Simulation summary

With r²SCAN+rVV10, we obtain for RuAsSe in P21 a magnetic moment of 0.00 μ_B/atom. Calculations on Cu2 Li1 Si1 in #225 with DFT-r2SCAN yield a magnetic moment of 0.00 μ_B/atom. With DFT-r2SCAN, we obtain for Cs2Ni2W3O12 in P213 (remark: the magnetic order is undecided) a magnetic moment of 0.00 μ_B/atom. With r²SCAN+rVV10, we obtain for PdSeS in P212121 a magnetic moment of 0.00 μ_B/atom. Calculations on Ba3 O9 W2 in #167 with DFT-r2SCAN yield a magnetic moment of 0.00 μ_B/atom. With r²SCAN+U, we obtain for Ga1 Mn1 O8 V2 in #2 a magnetic moment of 0.00 μ_B/atom. Calculations on YSc2O4 in Cmcm with DFT-PBEsol yield a magnetic moment of 0.00 μ_B/atom. Calculations on Li1 O6 Ti1 W1 Zn1 in #2 with r²SCAN+rVV10 yield a magnetic moment of 0.00 μ_B/atom. With r²SCAN+rVV10, we obtain for BaTe2O4F2·H2O in #15 a magnetic moment of 0.00 μ_B/atom. With DFT-r2SCAN, we obtain for Ca1 P4 in #14 a magnetic moment of 0.00 μ_B/atom. Calculations on K1 O6 Te2 in #166 with DFT-r2SCAN yield a magnetic moment of 0.00 μ_B/atom. Calculations on Ca2Al3O6 in I-43m with HSEsol yield a magnetic moment of 0.00 μ_B/atom. With DFT-r2SCAN, we obtain for Al3 As4 Ga1 in #115 a magnetic moment of 0.00 μ_B/atom. Calculations on Al5 Hf1 Si1 Zr1 in #51 with DFT-r2SCAN yield a magnetic moment of 0.00 μ_B/atom. With DFT-r2SCAN, we obtain for Al4 Cu3 Ga4 Pt1 in #215 a magnetic moment of 0.00 μ_B/atom. Calculations on IrTe2 (iridium ditelluride) in #62 with DFT-r2SCAN yield a magnetic moment of 0.00 μ_B/atom. With DFT-r2SCAN, we obtain for Ag3 Au1 La4 Te8 in #1 a magnetic moment of 0.00 μ_B/atom. Calculations on Sr3SnS in Pnma with DFT-r2SCAN yield a magnetic moment of 0.00 μ_B/atom. With DFT-HSE06, we obtain for Bi1 O3 Tb1 in #161 (remark: 4f moments left out) a magnetic moment of 0.00 μ_B/atom. With DFT-r2SCAN, we obtain for V4C3 in R-3m a magnetic moment of 0.00 μ_B/atom. With r²SCANh, we obtain for ZnAs2 in Pna21 a magnetic moment of 0.00 μ_B/atom. Calculations on Hg1 Pb1 Sb1 in #187 with r²SCAN+rVV10 yield a magnetic moment of 0.00 μ_B/atom. Calculations on Ba2ZnGa7 in P-4m2 with DFT-r2SCAN yield a magnetic moment of 0.00 μ_B/atom. With r²SCAN+rVV10, we obtain for Bi7 Pb2 Se1 in #160 a magnetic moment of 0.00 μ_B/atom. With DFT-r2SCAN, we obtain for Co1 Pt1 Si1 in #216 a magnetic moment of 0.00 μ_B/atom. With DFT-r2SCAN, we obtain for ThHg3 in P63/mmc a magnetic moment of 0.00 μ_B/atom. Calculations on Au4SiSe4 in Pban with r²SCAN+rVV10 yield a magnetic moment of 0.00 μ_B/atom. Calculations on Be2 N1 O3 P1 in #11 with DFT-r2SCAN yield a magnetic moment of 0.00 μ_B/atom. Calculations on Mn1 O6 Sr2 Ti1 in #225 with r²SCAN+U yield a magnetic moment of 0.00 μ_B/atom. Calculations on Ga3 O6 Sc1 in #146 with DFT-r2SCAN yield a magnetic moment of 0.00 μ_B/atom. With r²SCAN+rVV10, we obtain for ZnBe3Se4 in I-42m a magnetic moment of 0.00 μ_B/atom. Calculations on Ti4TaN5 in P63/mmc with DFT-r2SCAN yield a magnetic moment of 0.00 μ_B/atom.